Simulation summary

amorphous oxide of Ga and Zn in the atomic ratio 1:5, Ga atom (bonded to 4 O; 3.80 Å from the defect) at an O vacancy (charge 0; the missing O was bonded to 1 Ga and 2 Zn; nearest metals Zn at 1.6 Å, Zn at 1.6 Å, Ga at 1.6 Å, Zn at 3.2 Å and Zn at 3.4 Å) by HSE06 on r²SCAN geometries (remark: such values missed their lab check; a learned potential made the glass) => quadrupole coupling C_Q of ⁷¹Ga 10.3 MHz
bare Cu(111), Ti atom (bonded to 4 O, and to Cu of the surface) of intact adsorbed Ti(OMe)4, coverage 1.14 per nm² by r²SCAN ΔSCF on r²SCAN+rVV10 geometries (remark: its lab check passed, but had no case like this; its calibration, in a metal, may not carry over; less sure for a transition metal in a compound) => core-level Ti 2p3/2 binding energy (from the Fermi level, calibrated to one measured line) 456.21 eV
Al(C2H5)3* → Al(C2H5)2* + C2H5* on Al-terminated Al3Ta(110) with 17.2 preadsorbed Al atoms/nm², surface cell area 1.4 nm² by r²SCAN+rVV10//rev-vdW-DF2 (remark: the same calculation in rev-vdW-DF2 missed its lab check on clean surfaces' barriers; the surface itself rearranges; the clean surface's value is doubtful) => energy of the transition state less that on the clean surface, both relative to the gas 0.86 eV
amorphous oxide of In and Zn in the atomic ratio 1:2, In atom (bonded to 5 O; to 6 O without the defect; 2.50 Å from the defect) at an O vacancy holding one H (charge +1; as H on metal; the missing O was bonded to 2 In and 2 Zn; nearest metals Zn at 2.0 Å, In at 2.1 Å, Zn at 2.1 Å, In at 2.5 Å and Zn at 2.9 Å) by HSE06 on r²SCAN geometries (remark: such values missed their lab check, which had only other elements; a learned potential made the glass) => quadrupole coupling C_Q of ¹¹⁵In 277 MHz
splitting of surface-bound Al(CH3)2Cl into surface-bound Al(CH3)2 and Cl on the Al/Sc-terminated (111) face of Al3Sc already carrying 8.6 CH3 adsorbates per square nanometer, surface cell area 1.16 nm² by r²SCAN+rVV10//rev-vdW-DF2 (remark: the same calculation in rev-vdW-DF2 missed its lab check on clean surfaces' barriers) => activation barrier from the adsorbed reactant 1.35 eV, energy of the transition state relative to the gas-phase reactant 0.67 eV
2×1-reconstructed Si(001) with all other surface sites terminated by H, reaction Ga(CH3)2* + H* → GaCH3* + CH4(g) (elimination from an adsorbed fragment; the group's CH3 leaves with the other site's H, and its Ga atom bonds to that site) at the two atoms of one dimer (Si-Ga(CH3)2 and Si-H), 2.36 nm² supercell by rev-vdW-DF2//r²SCAN+rVV10 (remark: not checked against measurements) => activation barrier 1.84 eV, reverse barrier (from the adsorbed products) 1.17 eV
zinc-blende gallium monophosphide (F-43m, No. 216), substitutional Ge impurity at the P site (Ge_P), charge 0, spin 1/2, about C1 symmetry, nucleus: P with 4 Ga at 2.36 to 2.39 Å, 3.81 Å from the atom with the most spin by HSE06 (remark: sensitive to the k-mesh) => net spin on the atom (in its Voronoi cell) 0.049 electrons, net s spin on the atom (in its PAW sphere) 0.002 electrons, net p spin on the atom (in its PAW sphere) 0.030 electrons
reaction AlH3(N(CH3)3)* → AlH2(N(CH3)3)* + H* on Ir(111) precovered with 1.9 hfac per nm², 1.61 nm² cell, hfac: hexafluoroacetylacetonate by RPBE//rev-vdW-DF2 (remark: it may split as it lands) => activation barrier from the adsorbed reactant 0.15 eV